Simulation summary

SnTiCa2O6 in I4/m, #87
functional: PBE
volume per atom: 12.4 Å³/atom

Hf3SnO8 in P-43m
functional: PET-OMAD-S (machine-learned potential)
volume per atom: 10.9 Å³/atom

InB3P4 in R3m
functional: GFN1-xTB (tight binding)
volume per atom: 15.4 Å³/atom

Ga2PSb in P3m1, #156, under biaxial strain of +1% in the (0001) plane
functional: BLYP
volume per atom: 27.8 Å³/atom

Ta2SrNaO6 in Cmmm, #65
functional: LDA
volume per atom: 12.3 Å³/atom

VTiNbO6 in Cm
functional: PET-OMat-S (machine-learned potential)
volume per atom: 12.0 Å³/atom

AlInP2 in P-4m2, #115, [001] axis strained uniaxially by -1%
functional: GFN1-xTB (tight binding)
volume per atom: 23.7 Å³/atom

AlGe2TaO6 in Fm-3m, #225
functional: SevenNet-l3i5 (machine-learned potential)
volume per atom: 11.5 Å³/atom